r2SCAN+D3(BJ) run on yttrium oxybromide in R-3m, using the YOCl cell parameters finished: electron band mass = 1.22 m_0
rVV10 run on C20H16 in P-1 (remark: doubtful: the cell isn't fully relaxed) finished: electron band mass = 3.98 m_0
DFT (PBEsol) run on Ca2SrTe3 in C2/c (remark: doubtful) finished: electron band mass = 0.34 m_0
r2SCAN meta-GGA run on Cd6MgS8Zn in P-42m, at 1 gigapascals finished: electron band mass = 0.18 m_0
r2SCAN+rVV10 run on carbon disulfide in P4_2/mnm (remark: doubtful) finished: electron band mass = 1.13 m_0
r2SCAN meta-GGA run on BeMn3Te4 in P-4m2, +0.75% uniaxial strain along [110] finished: electron band mass = 2.41 m_0
r2SCAN meta-GGA run on AlAs2Ga2P in P3m1 finished: electron band mass = 0.16 m_0
r2SCAN+D3(BJ) run on B4CCl6O in R3m, at 0.5 gigapascals (remark: doubtful) finished: electron band mass = 2.07 m_0
HSE06+D3 run on C10H22Cl4Se2Sn in C2/c finished: electron band mass = 7.41 m_0
HSE06 hybrid DFT run on C2GeSi in P3m1, at 4 gigapascals finished: electron band mass = 0.38 m_0
rVV10 run on C4H10N2O4 in P2_1/c (remark: doubtful) finished: electron band mass = 4.18 m_0
mBEEF run on ClFNa in I4/mmm, biaxially strained by +1.6% in the (110) plane finished: electron band mass = 1.23 m_0
TM run on gamma-tellurium dioxide in P2_12_12_1, under +2.25% shear between [010] and [100] finished: electron band mass = 0.73 m_0
r2SCAN+rVV10 run on C5FeO5 in C2/c, at 1 GPa finished: electron band mass = 3.52 m_0
vdW-DF-cx run on GaKPbS4 in I-4 finished: electron band mass = 0.73 m_0
DFT-LDA run on C22H10Cl4N2 in P-1, at 6 gigapascals finished: electron band mass = 1.06 m_0
optPBE-vdW run on Cs4Pd2Te3Se in Cmc21, Cm order with 50% unlike pairs finished: electron band mass = 0.68 m_0
DFT-LDA run on Xe in Im-3m, +1.2% shear strain between [001] and [110] finished: electron band mass = 0.33 m_0
r2SCAN+D3(BJ) run on C3H6N8 in P-1, at 1 gigapascals (remark: doubtful) finished: electron band mass = 4.27 m_0
rVV10 run on C18H12N4 in P-1, biaxially strained by -1.5% in the (001) plane (remark: doubtful) finished: electron band mass = 1.32 m_0
rVV10 run on C10H18 in P2_1/c, at 1.5 gigapascals finished: electron band mass = 1.60 m_0
vdW-DF-C09 run on BrI3Na2Sn in I4mm finished: electron band mass = 0.15 m_0
GAM run on LaMoN3 in P2_1/m, biaxially strained by -1% in the (001) plane finished: electron band mass = 1.22 m_0
DFT-LDA run on A-type Y2O3 in P-3m1, -3% uniaxial strain along [11-20] finished: electron band mass = 0.80 m_0